With BEEF-vdW, we obtain for the (100) surface of ScNb2Si2 (P4/mbm) (10.3 Å film) (remark: doubtful: it includes the strain energy of another functional's geometry) a surface energy of 2.65 J m-2.
Calculations on a (110)-oriented surface of tetragonal AuNiTi2 (P4mm) (11.1-Å-thick slab) with SevenNet-0 (machine-learned potential) yield a surface energy of 1.27 J m-2.
Calculations on a (001)-oriented surface of tetragonal Co3Ni2Pt (I41/amd) (5.3-Å-thick slab) with EAM (force field) yield a surface energy of 2.05 J m-2.
Calculations on a (110)-oriented surface of B2 FeSi (13.5-Å-thick slab) with r2SCAN+rVV10 (remark: doubtful: it includes the strain energy of another functional's geometry) yield a surface energy of 2.19 J m-2.
Calculations on a (100)-oriented surface of orthorhombic GeIn5 (Cmmm) (10.6-Å-thick slab) with PBEsol yield a surface energy of 0.42 J m-2.
With EAM (force field), we obtain for the (0001) surface of MoPt3Ni3 (P63/m) (6.4 Å film) a surface energy of 2.20 J m-2.
Calculations on a (100)-oriented surface of monoclinic AuFe2Pd8 (C2/m) (13.2-Å-thick slab) with r²SCAN yield a surface energy of 1.91 J m-2.
Calculations on a (110)-oriented surface of orthorhombic AuLa2Rh2 (Cmmm) (11.4-Å-thick slab) with MACE-MPA-0 (machine-learned potential) yield a surface energy of 1.03 J m-2.
With PET-OMat-S (machine-learned potential), we obtain for a (010)-oriented surface of monoclinic Al3Sr2Zn (Cm) (9.4-Å-thick slab) a surface energy of 0.74 J m-2.
Calculations on a (001)-oriented surface of monoclinic ordered RuGe0.5Si0.5 (P21) (9.5-Å-thick slab) with PBEsol yield a surface energy of 2.46 J m-2.
Calculations on a (110)-oriented surface of tetragonal Ag4AlSc5 (P4/mmm) (4.8-Å-thick slab) with r2SCAN+D3(BJ) yield a surface energy of 1.53 J m-2.
With PET-MAD-S 1.6 (machine-learned potential), we obtain for a (001)-oriented surface of orthorhombic Ca2IrSr (Cmcm) (13.8-Å-thick slab) a surface energy of 0.53 J m-2.